Relaxed structures from a DFT study of Sb on Al's site at the intrinsic stacking fault on (111) in AlN (F-43m)

They can include metastable forms, forms that only their symmetry keeps from distorting, and reference structures, such as a clean host or a free molecule. Many lattices were held, and may come from another functional. Learned potentials proposed many of the starting structures, and made any amorphous part.

A periodic cell with the fault and a point defect at one site (131 Al, 132 N and 1 Sb atoms), relaxed in r2SCAN:
264
Lattice="9.2651 -5.3492 0 0 10.6984 0 0 0 27.6933" pbc="T T T"
Al 4.633 -2.676 0.016
Al 7.72 -2.675 0.016
Al 0 0 0.015
Al 3.088 0 0.016
Al 6.176 0 0.015
Al 1.545 2.674 0.016
Al 4.632 2.674 0.016
Al 7.721 2.674 0.016
Al 0 5.349 0.016
Al 3.088 5.348 0.015
Al 6.177 5.349 0.016
Al 1.544 8.023 0.016
N 7.72 -2.674 1.908
N 0.001 0 1.907
N 3.088 0 1.908
N 6.175 0 1.907
N 9.264 0 1.909
N 1.545 2.674 1.908
N 4.631 2.674 1.908
N 7.722 2.675 1.908
N 3.088 5.348 1.907
N 6.178 5.349 1.908
N 1.544 8.022 1.908
N 4.632 8.022 1.908
Al 6.176 -3.567 2.539
Al 4.632 -0.893 2.535
Al 7.719 -0.891 2.537
Al -0.001 1.783 2.535
Al 3.088 1.783 2.54
Al 6.177 1.783 2.535
Al 1.543 4.457 2.535
Al 4.633 4.457 2.535
Al 7.722 4.458 2.537
Al 0 7.132 2.539
Al 3.088 7.13 2.537
Al 1.544 9.806 2.535
N 6.176 -3.567 4.433
N 9.263 -3.564 4.425
N 4.63 -0.894 4.426
N 7.717 -0.89 4.429
N 3.088 1.783 4.435
N 6.177 1.785 4.426
N 1.541 4.457 4.426
N 4.635 4.457 4.426
N 7.724 4.459 4.429
N -0.001 7.132 4.433
N 3.088 7.127 4.429
N 1.545 9.804 4.426
Al 7.723 -4.457 5.059
Al 6.174 -1.782 5.059
Al 9.261 -1.782 5.055
Al 1.538 0.888 5.054
Al 4.638 0.888 5.054
Al 7.717 0.892 5.059
Al 3.088 3.572 5.054
Al 6.179 3.567 5.055
Al 1.544 6.237 5.059
Al 4.632 6.237 5.059
Al 0.002 8.917 5.059
Al 3.088 8.911 5.055
N 9.259 -1.78 6.943
N 1.52 0.877 6.942
N 4.656 0.877 6.942
N 3.088 3.593 6.942
N 6.182 3.569 6.943
N 3.088 8.908 6.943
N 7.722 -4.455 6.953
N 6.173 -1.784 6.954
N 7.719 0.894 6.954
N 1.542 6.238 6.954
N 4.634 6.238 6.954
N 0.002 8.915 6.953
Al 7.716 -2.672 7.575
Al 3.088 0.006 7.573
Al 6.182 -0.003 7.578
Al 9.26 0.002 7.575
Al 1.549 2.671 7.573
Al 4.627 2.671 7.573
Al 7.725 2.677 7.575
Al 9.259 5.346 7.578
Al 3.088 5.355 7.578
Al 6.18 5.351 7.575
Al 1.544 8.019 7.575
Al 4.632 8.019 7.576
N 7.669 -2.659 9.471
N 3.088 -0.307 9.504
N 0.012 0.007 9.488
N 6.164 0.007 9.488
N 9.226 0.037 9.471
N 7.772 2.69 9.471
N 1.278 2.828 9.504
N 4.898 2.828 9.504
N 3.088 5.334 9.488
N 6.216 5.386 9.471
N 1.532 7.971 9.471
N 4.644 7.971 9.471
Sb 3.088 1.783 9.73
Al 6.177 -3.566 10.106
Al 9.165 -3.562 10.131
Al 4.679 -0.981 10.131
Al 7.717 -0.89 10.102
Al 6.277 1.787 10.131
Al 1.49 4.542 10.131
Al 4.686 4.542 10.131
Al 7.724 4.46 10.102
Al 0 7.132 10.106
Al 3.088 7.128 10.102
Al 1.498 9.718 10.131
N 3.089 1.783 11.908
N 6.177 -3.566 12.008
N 9.246 -3.572 12.014
N 4.647 -0.905 12.014
N 7.725 -0.894 12.001
N 6.196 1.777 12.014
N 1.54 4.477 12.014
N 4.637 4.477 12.014
N 7.717 4.456 12.001
N 0 7.132 12.008
N 3.089 7.136 12.001
N 1.53 9.793 12.014
Al 3.089 -1.783 12.627
Al 6.19 -1.788 12.641
Al 1.529 0.883 12.598
Al 4.648 0.883 12.598
Al 7.732 0.883 12.641
Al 0 3.566 12.627
Al 3.089 3.584 12.598
Al 6.177 3.566 12.627
Al 9.252 3.561 12.641
Al 7.71 6.232 12.641
Al 1.546 6.255 12.641
Al 4.631 6.254 12.641
N 3.089 -1.782 14.51
N 6.181 -1.784 14.52
N 1.552 0.896 14.485
N 4.626 0.896 14.485
N 7.724 0.888 14.52
N 0.001 3.566 14.51
N 3.089 3.558 14.485
N 6.176 3.566 14.51
N 9.262 3.566 14.52
N 1.546 6.244 14.52
N 4.631 6.244 14.52
N 7.719 6.238 14.52
Al 6.177 -3.566 15.137
Al 1.545 -0.889 15.121
Al 4.632 -0.889 15.121
Al 7.725 -0.894 15.135
Al 0.003 1.782 15.121
Al 3.089 1.783 15.121
Al 6.174 1.782 15.122
Al 1.547 4.456 15.121
Al 4.631 4.456 15.122
Al 7.718 4.456 15.135
Al 0 7.132 15.137
Al 3.089 7.136 15.135
N 6.177 -3.566 17.016
N 1.545 -0.888 17.006
N 4.633 -0.888 17.006
N 7.723 -0.893 17.015
N 0.003 1.781 17.006
N 3.089 1.783 17.004
N 6.175 1.781 17.006
N 1.548 4.456 17.006
N 4.63 4.456 17.006
N 7.72 4.457 17.015
N 0.001 7.132 17.016
N 3.089 7.134 17.015
Al 7.723 -4.458 17.629
Al 3.089 -1.78 17.627
Al 6.177 -1.782 17.629
Al 1.546 0.892 17.628
Al 4.632 0.892 17.628
Al 7.72 0.892 17.629
Al 0.003 3.565 17.627
Al 3.089 3.565 17.628
Al 6.175 3.565 17.627
Al 1.546 6.24 17.629
Al 4.633 6.24 17.629
Al 0.001 8.916 17.629
N 7.723 -4.457 19.521
N 3.089 -1.782 19.52
N 6.176 -1.782 19.521
N 1.546 0.892 19.519
N 4.633 0.892 19.519
N 7.72 0.892 19.521
N 0.001 3.566 19.52
N 3.089 3.565 19.519
N 6.177 3.566 19.52
N 1.545 6.239 19.521
N 4.633 6.239 19.521
N 0.002 8.916 19.521
Al 4.633 -2.675 20.148
Al 7.721 -2.674 20.148
Al 0.002 0 20.149
Al 3.089 0 20.149
Al 6.177 0 20.149
Al 1.545 2.674 20.149
Al 4.633 2.674 20.149
Al 7.722 2.675 20.148
Al 0 5.349 20.148
Al 3.089 5.348 20.149
Al 6.178 5.349 20.148
Al 1.545 8.023 20.148
N 4.633 -2.675 22.041
N 7.722 -2.674 22.041
N 0.001 0 22.041
N 3.089 0 22.04
N 6.177 0 22.041
N 1.545 2.674 22.041
N 4.633 2.674 22.041
N 7.722 2.675 22.041
N 0 5.349 22.041
N 3.089 5.348 22.041
N 6.178 5.349 22.041
N 1.545 8.023 22.041
Al 6.177 -3.566 22.669
Al 1.545 -0.892 22.669
Al 4.633 -0.892 22.669
Al 7.721 -0.892 22.67
Al 0.001 1.783 22.669
Al 3.089 1.783 22.669
Al 6.177 1.783 22.669
Al 1.544 4.457 22.669
Al 4.634 4.457 22.669
Al 7.722 4.458 22.67
Al 0.001 7.132 22.669
Al 3.089 7.132 22.67
N 6.177 -3.567 24.561
N 1.545 -0.892 24.562
N 4.633 -0.892 24.562
N 7.721 -0.892 24.562
N 0 1.783 24.562
N 3.089 1.783 24.561
N 6.177 1.783 24.562
N 1.544 4.457 24.562
N 4.633 4.457 24.562
N 7.721 4.457 24.562
N 0 7.132 24.561
N 3.089 7.132 24.562
Al 7.721 -4.458 25.19
Al 3.089 -1.784 25.19
Al 6.177 -1.784 25.19
Al 1.545 0.891 25.189
Al 4.633 0.891 25.189
Al 7.721 0.891 25.19
Al 0 3.566 25.19
Al 3.089 3.566 25.189
Al 6.177 3.566 25.19
Al 1.544 6.24 25.19
Al 4.633 6.24 25.19
Al 0.001 8.915 25.19
N 7.721 -4.458 27.081
N 3.088 -1.784 27.082
N 6.176 -1.784 27.081
N 1.544 0.891 27.081
N 4.632 0.891 27.081
N 7.721 0.891 27.081
N 0 3.566 27.082
N 3.088 3.565 27.081
N 6.177 3.566 27.082
N 1.544 6.24 27.081
N 4.633 6.24 27.081
N 0 8.915 27.081

A periodic cell with the fault and a point defect at one site (131 Al, 132 N and 1 Sb atoms), relaxed in r2SCAN:
264
Lattice="9.2651 -5.3492 0 0 10.6984 0 0 0 27.6933" pbc="T T T"
Al 7.72 -2.674 0.006
Al 0.003 0.001 0.003
Al 3.089 -0.001 0.001
Al 6.175 0.001 0.003
Al 9.264 0 0.006
Al 1.544 2.675 0.001
Al 4.634 2.675 0.001
Al 7.723 2.675 0.006
Al 3.089 5.347 0.003
Al 6.179 5.35 0.006
Al 1.545 8.021 0.006
Al 4.633 8.021 0.006
N 7.719 -2.673 1.9
N 0.004 0.002 1.895
N 3.089 -0.002 1.894
N 6.174 0.002 1.895
N 9.262 0.001 1.9
N 1.543 2.675 1.894
N 4.634 2.675 1.894
N 7.724 2.676 1.9
N 3.089 5.345 1.895
N 6.18 5.35 1.9
N 1.545 8.02 1.9
N 4.632 8.02 1.9
Al 6.177 -3.566 2.525
Al 9.264 -3.565 2.514
Al 4.632 -0.894 2.514
Al 7.715 -0.888 2.517
Al 3.089 1.783 2.508
Al 6.179 1.784 2.514
Al 1.542 4.458 2.514
Al 4.635 4.458 2.514
Al 7.727 4.461 2.517
Al 0 7.132 2.525
Al 3.089 7.125 2.517
Al 1.545 9.804 2.514
N 6.177 -3.566 4.423
N 9.263 -3.562 4.408
N 4.63 -0.896 4.408
N 7.709 -0.884 4.41
N 3.088 1.783 4.402
N 6.179 1.787 4.408
N 1.54 4.457 4.408
N 4.637 4.457 4.408
N 7.733 4.465 4.41
N 0 7.132 4.423
N 3.088 7.118 4.41
N 1.547 9.803 4.408
Al 7.724 -4.454 5.043
Al 6.172 -1.782 5.043
Al 9.251 -1.775 5.018
Al 1.541 0.89 5.014
Al 4.636 0.89 5.014
Al 7.718 0.895 5.043
Al 3.088 3.57 5.014
Al 6.191 3.574 5.018
Al 1.543 6.236 5.043
Al 4.634 6.236 5.043
Al 0.005 8.916 5.043
Al 3.088 8.899 5.018
N 7.727 -4.451 6.941
N 6.168 -1.78 6.941
N 9.24 -1.769 6.904
N 1.543 0.891 6.91
N 4.633 0.891 6.91
N 7.714 0.898 6.941
N 3.088 3.567 6.91
N 6.201 3.581 6.905
N 1.542 6.232 6.941
N 4.635 6.232 6.941
N 0.009 8.918 6.941
N 3.088 8.887 6.905
Al 3.088 -0.027 7.476
Al 1.52 2.688 7.476
Al 4.656 2.688 7.476
Al 7.714 -2.668 7.564
Al 0.004 0.003 7.563
Al 6.172 0.003 7.564
Al 9.256 0.002 7.564
Al 7.727 2.681 7.564
Al 3.088 5.344 7.564
Al 6.186 5.351 7.564
Al 1.547 8.015 7.564
Al 4.63 8.015 7.564
N 3.088 -0.135 9.346
N 1.427 2.742 9.345
N 4.749 2.742 9.346
N 7.705 -2.665 9.463
N 0.006 0.004 9.464
N 6.17 0.004 9.464
N 9.249 0.009 9.463
N 7.736 2.684 9.463
N 3.088 5.342 9.463
N 6.192 5.358 9.463
N 1.544 8.005 9.463
N 4.632 8.006 9.463
Al 6.176 -3.566 10.101
Al 9.223 -3.57 10.102
Al 4.657 -0.925 10.102
Al 7.716 -0.889 10.106
Al 6.218 1.779 10.102
Al 1.526 4.496 10.102
Al 4.65 4.496 10.102
Al 7.725 4.46 10.106
Al 0 7.132 10.101
Al 3.088 7.127 10.106
Al 1.519 9.773 10.102
Sb 3.087 1.783 10.201
N 6.177 -3.566 11.99
N 1.547 -0.879 11.993
N 4.629 -0.879 11.993
N 7.724 -0.893 11.998
N 0.013 1.78 11.993
N 6.164 1.78 11.993
N 1.553 4.449 11.993
N 4.623 4.449 11.993
N 7.718 4.456 11.998
N 0 7.132 11.99
N 3.088 7.136 11.997
Al 7.719 -4.457 12.638
Al 3.088 -1.775 12.644
Al 6.177 -1.785 12.637
Al 7.723 0.892 12.638
Al 0.007 3.562 12.644
Al 6.169 3.562 12.644
Al 1.543 6.242 12.638
Al 4.634 6.242 12.637
Al -0.001 8.913 12.637
Al 1.505 0.869 12.768
Al 4.671 0.869 12.768
N 3.089 1.783 12.796
Al 3.088 3.611 12.768
N 3.088 -1.781 14.525
N 6.185 -1.797 14.515
N 7.737 0.891 14.515
N 0.002 3.565 14.525
N 6.175 3.565 14.525
N 9.257 3.553 14.515
N 7.705 6.24 14.515
N 1.537 6.254 14.515
N 4.64 6.255 14.515
N 1.439 0.83 14.632
N 4.738 0.83 14.633
N 3.089 3.688 14.633
Al 3.088 1.783 14.938
Al 6.177 -3.566 15.144
Al 7.718 -0.89 15.142
Al 7.724 4.459 15.142
Al 0 7.132 15.144
Al 3.088 7.129 15.142
Al 9.232 -3.565 15.186
Al 4.648 -0.921 15.186
Al 6.21 1.784 15.186
Al 1.527 4.485 15.186
Al 4.65 4.485 15.186
Al 1.529 9.777 15.186
N 6.177 -3.567 17.027
N 7.714 -0.888 17.027
N 3.089 1.783 16.952
N 7.729 4.462 17.027
N 0 7.132 17.027
N 3.089 7.123 17.027
N 9.246 -3.554 17.055
N 4.632 -0.915 17.055
N 6.197 1.796 17.055
N 1.523 4.468 17.055
N 4.654 4.468 17.055
N 1.546 9.783 17.055
Al 1.559 0.9 17.602
Al 4.618 0.9 17.602
Al 3.089 3.549 17.601
Al 6.178 -1.787 17.655
Al 9.255 -1.777 17.662
Al 7.725 0.892 17.655
Al 6.188 3.572 17.662
Al 9.264 3.562 17.655
Al 1.542 6.243 17.655
Al 4.636 6.243 17.655
Al 7.717 6.241 17.655
Al 3.089 8.903 17.662
N 6.179 -1.786 19.545
N 9.26 -1.78 19.55
N 1.547 0.893 19.515
N 4.63 0.893 19.515
N 7.725 0.89 19.545
N 3.089 3.563 19.515
N 6.182 3.569 19.55
N 9.263 3.563 19.545
N 1.544 6.244 19.545
N 4.634 6.243 19.545
N 7.718 6.24 19.545
N 3.089 8.909 19.55
Al 3.089 0.003 20.145
Al 1.548 2.672 20.145
Al 4.63 2.672 20.145
Al 4.634 -2.675 20.169
Al 7.721 -2.676 20.169
Al 0.007 0.003 20.151
Al 6.171 0.003 20.151
Al 7.722 2.673 20.169
Al 0.001 5.35 20.169
Al 3.089 5.342 20.151
Al 6.177 5.349 20.169
Al 1.544 8.023 20.169
N 0.003 0.001 22.048
N 3.089 0 22.044
N 6.175 0.001 22.048
N 1.546 2.674 22.044
N 4.632 2.674 22.044
N 3.089 5.345 22.048
N 4.634 -2.676 22.06
N 7.72 -2.675 22.06
N 7.723 2.674 22.06
N 0 5.35 22.06
N 6.178 5.35 22.06
N 1.544 8.022 22.06
Al 6.177 -3.567 22.68
Al 1.547 -0.891 22.67
Al 4.631 -0.891 22.67
Al 7.718 -0.89 22.674
Al 0.003 1.784 22.67
Al 3.089 1.783 22.664
Al 6.175 1.784 22.67
Al 1.545 4.455 22.67
Al 4.633 4.455 22.67
Al 7.725 4.459 22.674
Al 0.001 7.132 22.68
Al 3.089 7.128 22.674
N 6.177 -3.567 24.572
N 1.546 -0.892 24.565
N 4.632 -0.892 24.565
N 7.719 -0.89 24.568
N 0.001 1.784 24.565
N 3.089 1.783 24.56
N 6.176 1.784 24.565
N 1.544 4.456 24.565
N 4.633 4.456 24.565
N 7.724 4.459 24.568
N 0.001 7.132 24.572
N 3.089 7.129 24.568
Al 7.723 -4.457 25.187
Al 6.175 -1.783 25.187
Al 1.546 0.892 25.182
Al 4.632 0.892 25.182
Al 7.72 0.892 25.187
Al -0.001 3.567 25.185
Al 3.089 3.564 25.182
Al 6.179 3.566 25.185
Al 1.544 6.238 25.187
Al 4.633 6.238 25.187
Al 0.002 8.916 25.187
Al 3.089 8.913 25.185
N 7.723 -4.457 27.08
N 6.175 -1.783 27.08
N 9.264 -1.782 27.079
N 1.546 0.892 27.076
N 4.632 0.892 27.076
N 7.72 0.892 27.08
N 3.089 3.565 27.076
N 6.179 3.567 27.079
N 1.544 6.239 27.08
N 4.634 6.239 27.08
N 0.002 8.915 27.08
N 3.089 8.913 27.079

A periodic cell with the fault and a point defect at one site (131 Al, 132 N and 1 Sb atoms), relaxed in r2SCAN:
264
Lattice="9.2651 -5.3492 0 0 10.6984 0 0 0 27.6933" pbc="T T T"
Al 7.726 -2.679 0.013
Al 0.007 -0.004 0.008
Al 3.095 -0.006 0.008
Al 6.183 -0.006 0.012
Al 1.55 2.669 0.009
Al 4.639 2.669 0.008
Al 7.727 2.67 0.01
Al 0.004 5.344 0.013
Al 3.093 5.342 0.008
Al 6.183 5.345 0.01
Al 1.549 8.018 0.01
Al 4.638 8.017 0.011
N 7.728 -2.681 1.906
N 0.013 -0.004 1.897
N 3.099 -0.009 1.9
N 6.188 -0.009 1.904
N 1.553 2.667 1.901
N 4.643 2.666 1.9
N 7.731 2.669 1.902
N 0.007 5.342 1.906
N 3.096 5.336 1.897
N 6.187 5.343 1.902
N 1.553 8.014 1.902
N 4.641 8.014 1.903
Al 4.644 -0.901 2.524
Al 7.73 -0.9 2.537
Al 0.008 1.778 2.525
Al 3.099 1.774 2.521
Al 6.188 1.774 2.524
Al 1.551 4.449 2.526
Al 4.643 4.449 2.521
Al 7.736 4.454 2.52
Al 0.009 7.125 2.532
Al 3.097 7.116 2.52
Al 6.185 7.124 2.532
Al 1.554 9.798 2.521
N 4.648 -0.904 4.417
N 7.735 -0.903 4.434
N 0.011 1.778 4.417
N 3.102 1.772 4.413
N 6.193 1.772 4.417
N 1.552 4.446 4.417
N 4.649 4.444 4.413
N 7.749 4.457 4.407
N 0.013 7.124 4.426
N 3.101 7.103 4.407
N 6.188 7.121 4.426
N 1.561 9.795 4.413
Al 7.737 -4.465 5.049
Al 1.553 0.883 5.029
Al 4.648 0.88 5.036
Al 3.098 3.558 5.029
Al 6.21 3.564 5.017
Al 1.555 6.226 5.049
Al 4.646 6.224 5.05
Al 0.018 8.908 5.05
Al 3.104 8.883 5.018
Al 6.189 -1.796 5.055
Al 7.736 0.883 5.055
Al 0.016 3.554 5.058
N 7.742 -4.461 6.942
N 6.193 -1.797 6.949
N 1.552 0.88 6.92
N 4.638 0.886 6.94
N 7.739 0.88 6.949
N 3.1 3.561 6.92
N 6.235 3.574 6.892
N 1.555 6.219 6.942
N 4.65 6.22 6.946
N 0.025 8.907 6.946
N 3.108 8.856 6.893
N 0.031 3.546 6.962
Al 3.079 -0.064 7.475
Al 4.68 2.71 7.475
Al 7.742 -2.684 7.58
Al 6.192 -0.011 7.57
Al 1.584 2.649 7.56
Al 7.744 2.666 7.573
Al 0.016 5.332 7.58
Al 3.102 5.338 7.571
Al 6.202 5.343 7.57
Al 1.56 8.001 7.57
Al 4.649 8.004 7.573
Al 0.014 10.688 7.571
N 2.986 -0.253 9.309
N 4.798 2.886 9.308
N 4.648 -2.684 9.473
N 7.76 -2.675 9.477
N 6.195 -0.013 9.454
N 1.618 2.63 9.502
N 7.735 2.663 9.473
N 0.018 5.312 9.477
N 9.254 5.339 9.469
N 3.09 5.361 9.469
N 6.218 5.395 9.467
N 1.523 7.962 9.468
Al 6.202 -3.544 10.104
Al 4.636 -0.89 10.106
Al 7.73 -0.899 10.104
Al 9.256 1.747 10.104
Al 0.011 1.754 10.123
Al 6.175 1.776 10.106
Al 1.573 4.46 10.123
Al 7.714 4.451 10.102
Al 4.666 4.556 10.085
Al 3.089 7.139 10.102
Al 1.474 9.726 10.085
Sb 3.373 1.616 10.22
N 6.162 -3.555 11.999
N 9.234 -3.562 12.01
N 1.521 -0.879 11.991
N 4.608 -0.905 12.015
N 7.704 -0.883 12.002
N 6.175 1.809 12.015
N 9.247 1.789 11.999
N 1.524 4.48 12.01
N 4.609 4.469 11.99
N 7.702 4.467 12
N 3.07 7.142 12
N 2.971 1.85 12.317
Al 6.159 -1.777 12.636
Al 9.249 -1.775 12.638
Al 4.621 0.897 12.628
Al 7.705 0.902 12.636
Al 6.159 3.581 12.636
Al 9.239 3.568 12.63
Al 7.691 6.247 12.633
Al 1.522 6.261 12.633
Al 4.617 6.26 12.63
Al 3.066 8.921 12.636
Al 1.457 0.88 12.713
Al 3.053 3.645 12.713
N 6.162 -1.774 14.518
N 9.251 -1.776 14.522
N 4.625 0.895 14.525
N 7.705 0.899 14.518
N 6.156 3.581 14.52
N 9.244 3.571 14.514
N 7.698 6.25 14.517
N 1.524 6.255 14.517
N 4.617 6.256 14.514
N 3.065 8.924 14.52
N 1.493 0.878 14.578
N 3.074 3.617 14.579
Al 6.159 -3.554 15.137
Al 4.615 -0.882 15.135
Al 7.703 -0.882 15.136
Al 3.066 1.795 15.113
Al 6.159 1.792 15.135
Al 9.245 1.791 15.137
Al 7.704 4.467 15.136
Al 3.071 7.141 15.136
Al 9.232 -3.556 15.159
Al 1.518 4.48 15.159
Al 4.626 4.481 15.159
Al 1.52 9.799 15.159
N 6.162 -3.558 17.02
N 9.243 -3.554 17.035
N 4.617 -0.887 17.02
N 7.705 -0.883 17.02
N 3.074 1.791 17.011
N 6.165 1.793 17.019
N 9.25 1.791 17.02
N 1.522 4.47 17.035
N 4.626 4.471 17.035
N 7.71 4.466 17.02
N 3.075 7.137 17.02
N 1.529 9.805 17.035
Al 6.162 -1.775 17.636
Al 9.246 -1.773 17.646
Al 1.532 0.899 17.631
Al 4.617 0.9 17.628
Al 7.706 0.9 17.636
Al 3.075 3.573 17.631
Al 6.167 3.573 17.641
Al 9.25 3.571 17.643
Al 7.704 6.248 17.642
Al 1.53 6.251 17.642
Al 4.621 6.251 17.643
Al 3.077 8.92 17.64
N 3.081 -1.779 19.532
N 6.168 -1.778 19.529
N 9.254 -1.777 19.536
N 1.536 0.897 19.527
N 4.624 0.896 19.524
N 7.712 0.897 19.529
N 3.079 3.571 19.527
N 6.17 3.57 19.532
N 9.255 3.57 19.533
N 1.535 6.248 19.533
N 4.624 6.247 19.534
N 7.71 6.245 19.533
Al 9.258 -5.344 20.154
Al 4.625 -2.669 20.158
Al 7.711 -2.67 20.157
Al 3.081 0.005 20.152
Al 6.168 0.005 20.152
Al 9.256 0.006 20.157
Al 1.536 2.679 20.153
Al 4.624 2.678 20.152
Al 7.713 2.678 20.157
Al 3.08 5.353 20.154
Al 6.168 5.353 20.158
Al 1.537 8.029 20.158
N 9.262 -5.347 22.047
N 4.629 -2.673 22.049
N 7.716 -2.673 22.049
N 3.085 0.002 22.045
N 6.173 0.002 22.046
N 9.261 0.002 22.049
N 1.541 2.676 22.047
N 4.629 2.676 22.046
N 7.718 2.676 22.049
N 3.085 5.35 22.048
N 6.173 5.351 22.049
N 1.541 8.025 22.049
Al 6.173 -3.565 22.674
Al 9.262 -3.564 22.672
Al 1.542 -0.89 22.672
Al 4.629 -0.89 22.672
Al 7.717 -0.89 22.673
Al 3.086 1.784 22.67
Al 6.173 1.784 22.672
Al 9.262 1.785 22.674
Al 1.541 4.459 22.672
Al 4.629 4.458 22.672
Al 7.718 4.459 22.673
Al 3.085 7.133 22.673
N 1.545 -0.893 24.564
N 4.633 -0.893 24.564
N 7.721 -0.893 24.565
N 0.001 1.782 24.565
N 3.09 1.781 24.563
N 6.177 1.782 24.564
N 1.545 4.456 24.565
N 4.633 4.456 24.564
N 7.722 4.457 24.565
N 0.001 7.131 24.566
N 3.089 7.13 24.565
N 6.177 7.131 24.566
Al 7.722 -4.459 25.189
Al 6.178 -1.785 25.189
Al 1.546 0.89 25.187
Al 4.634 0.889 25.188
Al 7.722 0.89 25.189
Al 0.001 3.565 25.19
Al 3.09 3.563 25.187
Al 6.179 3.565 25.188
Al 1.545 6.238 25.189
Al 4.634 6.238 25.189
Al 0.002 8.914 25.188
Al 3.09 8.913 25.188
N 7.726 -4.461 27.081
N 6.181 -1.788 27.081
N 1.551 0.887 27.078
N 4.639 0.886 27.08
N 7.726 0.887 27.081
N 0.004 3.562 27.082
N 3.094 3.559 27.078
N 6.183 3.562 27.08
N 1.548 6.235 27.081
N 4.637 6.235 27.08
N 0.006 8.911 27.08
N 3.093 8.909 27.08
